Calculated properties

Task: estimate the DFT-r2SCAN result for TiMn2Co (space group F-43m).
Answer: color coordinate L* 80, color coordinate a* 1, CIELAB b* 3 and chroma C* 3